PBEsol ΔSCF on r²SCAN+rVV10 geometries run on bare a-Al2O3, C atom (bonded to 2 H, C and Zn) of intact adsorbed ZnEt2, coverage 0.90 per nm² (remark: its lab check passed, but had no case like this; one small patch, and a learned potential made the glass; at best metastable, as a reacted form is lower; a bond of the surface opens) finished: EB(C 1s) (adsorbate-free surface E_vac = 0, calibrated to one experimental line) = 289.09 eV
HSE06 (partly with r²SCAN force constants) + T-matrix and Boltzmann transport run on ZnInGaO4 (R3m), Au on Ga's site, ordered model, neutral, 1e20 defects/cm³ (remark: the same calculation in r2SCAN missed its lab check; the real, disordered material conducts heat much less well) finished: average phonon-defect scattering rate at 2 THz due to force-constant changes only = 8.0 ns⁻¹
r²SCAN run on amorphous gallium zinc oxide with an atomic Ga:Zn ratio of 1:1, O atom (bonded to 1 Ga and 3 Zn; 3.00 Å from the defect) at an O vacancy holding one H (charge -1; as H on metal; the missing O was bonded to 2 Ga and 1 Zn; nearest metals Zn at 1.7 Å, Ga at 1.7 Å, Ga at 2.1 Å, Zn at 3.4 Å and Ga at 3.5 Å) (remark: such values missed their lab check; a learned potential made the glass; metals trap two of the electrons) finished: ¹⁷O quadrupolar coupling constant C_Q = 2.90 MHz, EFG asymmetry parameter η = 0.56
PBEsol run on Cu (Fm-3m), ordered In-for-Cu substitution (1 per 16 Cu sites), neutral Cu15In cell of symmetry Im-3m, in tension along [110], other stresses relaxed finished: σ_true (tension, ε = 10%) = 3.31 GPa
HSE06 ΔSCF on r²SCAN+rVV10 geometries run on clean (001)-oriented monoclinic HfO2 surface, surface O atom (bonded to Hf, and to Si of the adsorbate; 0.4 Å above the adsorbate-free surface's top heavy atom) beside reacted SiH(NMe2)3 (split into C4H13N2Si (on Hf and O) and C2H6N (on Hf)), coverage 0.95 per nm² (remark: its lab check passed, but had no case like this; the surface is metastable, as it has a lower form; other products may be lower) finished: EB(O 1s) (adsorbate-free surface E_vac = 0, calibrated to one experimental line) = 536.20 eV, O 1s core-level shift with respect to the substrate line = 0.15 eV
rev-vdW-DF2//r²SCAN+rVV10 run on initially clean AlN(10-10) after adsorption of 6.5 Cl atoms per nm², removal of one surface atom as AlCl3(g), 0.93 nm² cell (remark: not checked against measurements; a rebuilt layer, which a real surface needn't reach; an upper bound) finished: ΔE_removal at the most favorable site found, with any ligands drawn from the surface = 5.90 eV
HSE06 run on wurtzite GaN (P63mc), fluorine–scandium defect pair (F_N–Sc_Ga), in its lowest form at each charge (remark: not checked against measurements) finished: transition level (+2/0) above Ev = 2.59 eV, ∂(ε(+2/0) − E_VBM)/∂P = -5 meV/GPa, ∂(E_CBM − ε(+2/0))/∂P = 43 meV/GPa
binary-encounter-Bethe (BEB) theory on G0W0 levels//ωB97X-D3(BJ) run on gaseous SnCl2(NEtMe), name: dichloro(ethylmethylamido)tin (remark: not checked against measurements) finished: electron energy at the peak of the ionisation cross section = 66 eV
r²SCAN run on amorphous indium zinc oxide with an atomic In:Zn ratio of 2:1, In atom (bonded to 5 O; to 6 O without the defect; 3.78 Å from the defect) at an O vacancy (charge +2; the missing O was bonded to 3 In; nearest metals In at 2.0 Å, In at 2.0 Å, In at 2.2 Å, In at 3.4 Å and In at 3.4 Å) (remark: such values missed their lab check, which had only other elements; a learned potential made the glass) finished: C_Q (e²qQ/h) of ¹¹⁵In = 279 MHz, EFG asymmetry parameter η = 0.65
LAK on r²SCAN geometries run on amorphous indium zinc oxide with an atomic In:Zn ratio of 1:2, In atom (bonded to 6 O; 3.39 Å from the defect) at an O vacancy (charge 0; the missing O was bonded to 2 In and 2 Zn; nearest metals In at 1.8 Å, Zn at 1.8 Å, Zn at 2.5 Å, In at 2.7 Å and Zn at 3.1 Å) (remark: such values missed their lab check, which had only other elements; a learned potential made the glass) finished: C_Q (e²qQ/h) of ¹¹⁵In = 125 MHz
ωB97X-D3(BJ) run on gaseous WF6(thf)⁻, doublet, in loosely held pieces, anion of: hexafluoro(tetrahydrofuran)tungsten finished: zero-point vibrational energy = 3.552 eV
HSE06 run on zinc-blende SZn (F-43m), hydrogen interstitial defect (H_i), net spin 1 μB at charge 0 and 0 μB at charge -1 (remark: one charge is never the lowest (negative U); such values missed their lab check) finished: E_rel (q = 0, from the q = -1 geometry) = 0.90 eV, Huang–Rhys factor S for relaxation in charge state 0 from the geometry of charge state -1 = 54, ħω_eff, charge state q = 0, along the 0/-1 configuration coordinate = 16 meV, E_rel (q = -1, from the q = 0 geometry) = 0.96 eV, Huang–Rhys factor S for relaxation in charge state -1 from the geometry of charge state 0 = 48, ħω_eff, charge state q = -1, along the 0/-1 configuration coordinate = 19 meV
RPBE//rev-vdW-DF2 run on reaction Mo(cyclo[CCHCHCHCH])(Cp)* → Mo(Cp)* + cyclo[CCHCHCHCH]* on Si-terminated Mo5Si3(110) finished: activation energy from the adsorbed reactant = 1.11 eV
r²SCAN run on C on Ga's site with added H near the interface of Al2O3 on GaN(0001), 1.3 Å into the GaN from interface 1, the Ga face, (0001), of GaN against Al2O3 (remark: one site in one model; the passivant doesn't stay bonded at the defect; its depth differs with its charge; the same calculation in HSE06 missed its lab check) finished: ε(+2/0) − E_VBM, GaN = 1.18 eV
r²SCAN+rVV10 run on a-SiC:H (42 at.% H, Si40C44H60), reaction Si-Si + H2S → Si-SH + H-Si of one molecule with one Si-Si bond, at one 2.39 Å bond picked as typical, with the attacked Si bonded to 1 H, 2 C and 1 Si, and the leaving Si to 2 C and 2 Si at angles of 95°, 115° and 130° to the bond, with the molecule beside it, before it reacts (remark: the glass is a bond-switching model) finished: Bader charge on the attacked Si atom = 2.04 e, net Bader charge on the departing Si = 1.65 e, Bader charge q of the S from the incoming molecule = 0.05 e, AIM charge on the hydrogen atom being transferred = -0.03 e
rev-vdW-DF2 run on AlCl3 on CH3CH(CH3)O-covered, Al-terminated Al3Ti(110) (CH3CH(CH3)O coverage 3.6 nm⁻²), 1.4 nm² cell (remark: the layer rearranges into a higher form than its reference, and a lower one may exist; an adsorbed state may be short-lived) finished: net Bader charge of the adsorbate = -1.32 e, adsorption-induced work function change = 0.66 eV, highest harmonic vibrational frequency of the adsorbate = 423 cm⁻¹
HSE06 on r²SCAN geometries run on amorphous mixed oxide of indium, gallium and zinc in the atomic proportions 1:3:6, Ga atom (bonded to 4 O; 3.87 Å from the defect) at an O vacancy with one H 2.5 Å away (charge -1; as H on metal; the missing O was bonded to 1 Ga and 2 Zn; the metals nearest to the vacant site are Zn at 1.3 Å, Ga at 1.7 Å, Ga at 2.8 Å, Zn at 2.9 Å and Zn at 3.4 Å) (remark: such values missed their lab check; a learned potential made the glass; metals trap two of the electrons, and in HSE06 such forms are almost never as stable as charge +1; the sign means little, as η is near 1) finished: ⁷¹Ga quadrupole coupling constant (C_Q) = -17.6 MHz
PBEsol (partly with r²SCAN force constants) + T-matrix run on zinc-blende AlP (F-43m), O on P's site, charge -1, O relaxed off the site (remark: not checked against measurements; the defect's scattering is probably a little low; a charged defect's resonance can depend on the cell's size) finished: first (lowest) phonon-scattering resonance frequency, from phase shifts, whether sharp or broad = 5.9 THz
HSE06 on r²SCAN geometries run on amorphous gallium zinc oxide with an atomic Ga:Zn ratio of 2:1, H atom (neighbours Zn at 1.63 Å (which has 3 O), Ga at 1.76 Å (4 O); nearest O at 2.32 and 2.57 Å) at an O vacancy holding two H (charge +2; as one H on metal and a hydroxyl; the missing O was bonded to 2 Ga and 2 Zn; nearest metals Ga at 1.9 Å, Zn at 1.9 Å, Ga at 2.4 Å, Zn at 2.5 Å and Zn at 3.3 Å) (remark: such values missed their lab check, which had only other elements; a learned potential made the glass) finished: ²H quadrupolar coupling constant (C_Q) = 0.078 MHz, EFG asymmetry parameter η = 0.24
G0W0@ωB97X-D3(BJ)//ωB97X-D3(BJ) run on gaseous HBr, name: hydrogen bromide finished: binding energy of occupied level 1, counted from the highest, with levels of like energy grouped = 11.6 eV, binding energy of occupied level 2, counted from the highest, with levels of like energy grouped = 15.6 eV
r²SCAN+rVV10 run on Mg/Nb co-substituted Pca2₁ ZrO2 (Mg on 3.12% of cation sites, Nb on 6.25% of cation sites), stress-free, one quasi-random Zr29Nb2MgO64 cell, uniform polarization reversal through the tetragonal structure finished: average volume per cation in the transition-state structure = 33.83 Å^3, calculated band gap (at the transition state) = 3.8 eV
r²SCAN run on an extra Ir atom in amorphous Hf2Si2O5N2, charge +3, Fermi level at mid-gap, mean over cells' lowest sites (remark: not checked against measurements; a learned potential made the glass) finished: insertion energy relative to bulk Ir = 4.94 eV, solution energy relative to an isolated Ir atom = -2.16 eV
PBEsol on r²SCAN geometries run on NiAl (Pm-3m), Re migration by the vacancy mechanism, on Al's site, paired with a vacancy of Al (remark: the same calculation in r2SCAN missed its lab check; an upper bound) finished: activation energy of diffusion at a fixed vacancy concentration = 2.00 eV
r²SCAN ΔSCF run on antiferrodistortive O3SrTi, fluorine–vacancy defect pair (F_O–V_Ti), charge -3, on the O site with 2 Ti at 1.96 Å and 4 Sr at 2.67 to 2.85 Å, atom: O with 1 Ti at 1.78 Å and 4 Sr at 2.51 to 2.78 Å, 2.1 Å from the defect (remark: such values missed their lab check) finished: O 1s core-level shift relative to the same site in the perfect crystal = -0.52 eV, O 1s XPS chemical shift vs. the mean of all oxygen sites in the defect-free crystal = -0.52 eV, O 1s BE shift due to initial-state effects, relative to the same lattice site in the pristine bulk = -0.56 eV, final-state term of the O 1s CLS (referenced to the equivalent site in the defect-free bulk) = 0.04 eV
LAK on r²SCAN geometries run on amorphous In-Ga-Zn oxide (In:Ga:Zn = 1:1:2), O atom (bonded to 2 In and 2 Zn at 1.90 to 2.24 Å), defect-free, quenched sample 8 (remark: such values missed their lab check; a learned potential made the glass) finished: ¹⁷O quadrupolar coupling constant C_Q = 2.32 MHz
RPBE on rescaled r²SCAN geometries run on Si2Zr (Cmcm), chlorine interstitial defect (Cl_i), most stable site, Cl taken from Cl2 gas (remark: not checked against measurements) finished: solution energy without ZPE correction = 4.09 eV, solution energy including r2SCAN zero-point energy = 4.12 eV
LAK on r²SCAN geometries run on amorphous gallium zinc oxide with an atomic Ga:Zn ratio of 5:1, O atom (bonded to 3 Ga; 2.81 Å from the defect) at an O vacancy holding one H (charge +1; as H on metal; the missing O was bonded to 3 Ga; nearest metals Ga at 1.6 Å, Ga at 1.9 Å, Ga at 2.3 Å, Ga at 3.2 Å and Ga at 3.6 Å) (remark: such values missed their lab check; a learned potential made the glass; includes a lasting rearrangement of the glass) finished: ¹⁷O quadrupolar coupling constant C_Q = 5.36 MHz
optB88-vdW on rev-vdW-DF2 geometries run on bare RuAl(110), ordered monolayer of the phosphonic acid C8H19O3P (R-PO(OH)2 → RPO3* + H2, R = octyl), 3.99 molecules per nm², 1 per cell (remark: this kind of calculation missed its lab check; r2SCAN+rVV10's magnetism here may be an artefact; such changes were mostly too negative; noisy by about 0.05 eV) finished: work function change upon coating = -1.28 eV
r²SCAN on r²SCAN+rVV10 geometries run on clean (-111)-oriented monoclinic ZrO2 surface, C atom (in CF; bonded to F, and to O and Zr of the surface) of reacted CF2 (split into CF (on O and Zr) and F (on Zr)), coverage 0.75 per nm² (remark: other products may be lower) finished: C Bader charge (ground state) = 1.23 e
r²SCAN+rVV10 run on GaAs(001)-c(4×4)α, otherwise clean, reaction AsH2C(CH3)3(g) + CH3* → AsHC(CH3)3* + CH4(g) (exchange with a surface group; the molecule's H atom bonds to the surface group's C atom, and the rest of the molecule stays on the surface) at a surface Ga atom, a neighbouring As bears H, the dimer is the middle one of its block, 1.28 nm² cell (remark: not checked against measurements) finished: forward reaction barrier from the adsorbed state = 1.54 eV, saddle-point energy relative to the separated reactants = 0.59 eV, reverse activation energy from the adsorbed products = 0.94 eV
rev-vdW-DF2 run on cleavage of SiH3Cl* into SiH2Cl* + H* on a TaSi2(10-12) slab terminated by Si and pre-covered by 7.9 CH3 per nm², 1.53 nm² cell (remark: not checked against measurements; the surface itself rearranges; an adsorbed state may be short-lived; it may split as it lands; the layer has a lower arrangement that the search missed) finished: ΔE_rxn (species adsorbed separately) = -1.07 eV
PBEsol run on OH-terminated α-cristobalite SiO2(101) with 4.9 single Si-OH groups per nm², band of the bend of OH bonded to Hf and Si (one mode per cell) at the reacting site after the step Ga-O-H* + HfCl4 → Ga-O-HfCl3* + HCl (earlier: GaMe3 binds at O-H and loses Me as CH4, then H2O replaces the grafted group's Me with OH, releasing CH4 (twice)), 1.6 nm² cell (remark: such values missed their lab check in r2SCAN+rVV10; another conformer than in r2SCAN+rVV10; the product may have lower forms) finished: harmonic wavenumber = 1013 cm⁻¹